DFT results

Formula & Symmetry & System & measured & Theory & Remark & Electron effective mass m* [m0] \\
\hline
hexagonal AlGaO₆Sc₂ & P-6m2, No. 187 & - & - & r2SCAN meta-GGA & - & 0.58 \\
α-GeSe & Pnma & - & - & rVV10 & - & 0.27 \\
monoclinic Al₂InN₃ & Cc, No. 9 & -1.5% biaxial strain parallel to (010) & - & LAK & - & 0.29 \\
orthorhombic Al₃As₂P & Imm2, No. 44 & uniaxially strained by +2% along [010], zero transverse strain & - & DFT (PBEsol) & - & 0.32 \\
MgPbO2 & P4mm & - & - & DFT-LDA & - & 0.31 \\
monoclinic AlIMgSe₂ & P2/m, No. 10 & - & - & TPSS & - & 0.18 \\
NaCuRe2O8 & I-4 & - & - & DFT (PBEsol) & doubtful & 3.84 \\
Br₄HgZn & - & sheet, under an in-plane biaxial strain of +3.6% & - & DFT (PBE) & - & 0.41 \\
Mo₂S₃Se & - & sheet & - & DFT-LDA & - & 0.53 \\
cubic perovskite barium titanate & - & -3% biaxial strain parallel to (001) & unstrained BaTiO3 (phase not stated): electron mass 10 m_e (smallest effective mass, slightly oxygen-deficient) & DFT (PBE) & - & 0.58 \\
orthorhombic antimony sulfoiodide (SbSI) & Pnma, No. 62 & - & - & DFT-LDA & - & 0.31 \\
monoclinic zinc metasilicate (ZnSiO₃) & Cm, No. 8 & - & - & DFT (PBE) & - & 0.32 \\
rhombohedral LiNaO₆Ta₂ & R3, No. 146 & - & - & WC & - & 2.36 \\
tetragonal HZO (HfZrO₄) & I4₁/a, No. 88 & +1% biaxial strain parallel to (001) & - & r2SCAN meta-GGA & - & 0.88 \\
In2GaBAs4 & I-4 & - & - & DFT (PBEsol) & - & 0.04 \\
tetragonal O₆Pb₂SnTi & I4mm, No. 107 & +0.8% biaxial strain parallel to (001) & - & r2SCAN meta-GGA & - & 0.33 \\
In7AlP6As2 & Pm & - & - & RPBE & - & 0.07 \\
orthorhombic O₆ScSr₂Ta & Pmm2, No. 25 & - & - & DFT (PBEsol) & doubtful & 0.45 \\
cubic CaMoO₆Sr₂ & Fm-3m, No. 225 & at 4.5 GPa & - & r2SCAN meta-GGA & - & 0.88 \\
orthorhombic SSe₂TeZn₄ & Ama2, No. 40 & - & - & DFT (PBEsol) & - & 0.09 \\
rhombohedral Ga₃InO₆ & R3, No. 146 & - & - & DFT (PBE) & - & 0.22 \\
monoclinic cadmium metastannate (CdSnO₃) & C2/m, No. 12 & - & - & DFT (PBE) & - & 0.17 \\
monoclinic B₂GaInN₆Sc₂ & C2, No. 5 & - & - & DFT (PBEsol) & - & 0.94 \\
orthorhombic O₃SnTi & Amm2, No. 38 & at 2.5 GPa & - & DFT (PBEsol) & - & 0.90 \\